DFT results

1. Pt(MeCp)Me3 adsorbed on bare Pt(111), coverage 0.94 per nm², intact: vdW-DF2 (remark: partly dissociated, with a bond stretched by over 18%) shortest bond from adsorbate C to surface Pt 2.47 Å